First-principles data

HSE06 predicts that L12 PtFe3 (space group Pm-3m) has a computed band-gap energy of 0.00 eV. PBEsol gives monoclinic VNbTaN3 (space group Cm, monoclinic) a Debye temperature derived from elastic moduli of 739.1 K. PBEsol gives Cs3Ga3Sb2AsH3 (space group R3) a heat of formation of -0.35 eV/atom. MACE-MPA-0 (machine-learned potential) gives Ba2Ca2SiGeSe8 (space group Pm) a mean atomic volume of 29.5 Å³ per atom. PBEsol gives cubic InAgZr6 (space group Pm-3, cubic) a mean atomic volume of 21.0 Å³ per atom. HSE06 predicts that monoclinic Sc2O3 (space group C2/m, monoclinic) (using the Ga2O3 cell parameters) (remark: doubtful: a control may not isolate what it is meant to, or may not be quite as described) has a computed band-gap energy of 4.78 eV. In the lab, unstrained Sc2O3 (Ia-3) shows a band gap of 5.9 eV (single crystal). PET-OMat-S (machine-learned potential) predicts that orthorhombic Al4NiCuIr2 (space group C222, orthorhombic) has a mean atomic volume of 13.4 Å³ per atom. r²SCAN predicts that SiGe (space group P63mc) has a mean atomic volume of 21.3 Å³ per atom.